Simulation summary

[r²SCAN] orthorhombic La2SnS5 [Pbam, No. 55]: density = 5.07 g/cm3, cohesive energy = 5.02 eV/atom
[r²SCAN] monoclinic La2CoReO6 [P2_1/c, No. 14]: density = 8.10 g/cm3, formation energy with respect to competing phases = 83 meV/atom, cohesive energy = 6.33 eV/atom